r2SCAN+rVV10 run on unterminated diamond(001) surface in its 2×1 reconstruction, neutral P atom on C's site, 1.01 nm² cell (remark: this method missed its lab check; a carrier lies partly on the slab's underside; a structure isn't fully relaxed; its electronic state is in doubt; the reference's carrier lies at the surface, so it depends on that one's depth) finished: second-layer (first subsurface layer) segregation energy, referenced to the ninth layer, negative if favourable = -3.40 eV
HSE06-D3(BJ)//r2SCAN+rVV10 run on Cl-terminated Ge(001)-(2×1), neutral Bi atom on Ge's site, 1.28 nm² cell (remark: r2SCAN+rVV10 missed its lab check) finished: second-layer (first subsurface layer) segregation energy, referenced to the ninth layer, negative if favourable = -0.31 eV, segregation energy from layer 9 to layer 3 (between dimer rows), negative if favorable = -0.25 eV, energy change on moving the atom from the ninth to the third layer, beneath a dimer row = -0.07 eV, energy change on moving the atom from the ninth to the fourth layer, beneath a dimer row = 0.04 eV, E_seg(9→6), negative = favourable = -0.04 eV, E_seg (layer 9 → layer 1), with that site's Cl released as ½ Cl2(g), negative if favorable = -0.43 eV
HSE06-D3(BJ)//r2SCAN+rVV10 run on clean strained Si(001)-(2×1), ε∥ = +1.5%, neutral N atom on Si's site, 2.44 nm² cell (remark: r2SCAN+rVV10 missed its lab check; includes a rearrangement of the surface; its electronic state is in doubt; the dopant has lost some of that site's bonds) finished: second-layer (first subsurface layer) segregation energy, referenced to the ninth layer, negative if favourable = -0.89 eV
RPBE//r2SCAN+rVV10 run on clean strained Ge(001)-(2×1), ε∥ = −3.0%, neutral P atom on Ge's site, 1.20 nm² cell (remark: r2SCAN+rVV10 missed its lab check) finished: second-layer (first subsurface layer) segregation energy, referenced to the ninth layer, negative if favourable = -0.93 eV
RPBE//r2SCAN+rVV10 run on clean As-terminated Si(001)-(2×1), neutral Sb atom on Si's site, 2.36 nm² cell (remark: r2SCAN+rVV10 missed its lab check) finished: second-layer (first subsurface layer) segregation energy, referenced to the ninth layer, negative if favourable = -0.31 eV, segregation energy from layer 9 to layer 3 (between dimer rows), negative if favorable = -0.10 eV, fourth-layer segregation energy between the dimer rows, referenced to the ninth layer, negative if favourable = -0.10 eV, energy change on moving the atom from the ninth to the fourth layer, beneath a dimer row = 0.16 eV, E_seg(9→6), negative = favourable = 0.00 eV